Simulation summary

The (Y_Al + Mg_Al) complex in α-Al2O3 (charge +2, spin 3/2, about C1 symmetry, nucleus: Y with 8 O at 2.07 to 3.00 Å, part of the defect, 3.05 Å from the atom with the most spin) was studied in r2SCAN on HSE06 geometries (remark: the isotropic part lacks core polarization), where its ⁸⁹Y Fermi contact coupling a_iso equals -7.38 MHz and its axial component b of the ⁸⁹Y hyperfine tensor (where A∥ = a + 2b) equals -1.50 MHz.
The (V_O + Al_Y) complex in bixbyite Y2O3 (charge -1, spin 1/2, on the Y site with 6 O at a mean 2.28 Å, about C1 symmetry, nucleus: Y with 5 O at 2.15 to 2.37 Å, 3.62 Å from the atom with the most spin) was studied in DD-PBE0 on HSE06 geometries (remark: hardly checked against measurements for such a metal; the orbital term is left out, and may be large; the isotropic part lacks core polarization), where its ⁸⁹Y Fermi contact coupling a_iso equals -26.3 MHz and its axial component b of the ⁸⁹Y hyperfine tensor (where A∥ = a + 2b) equals -3.02 MHz.